Compound  Method  Lowest zone-center optical phonon frequency (negative if imaginary) [1/cm]
fluorite-type NiSi2  LAK  321.1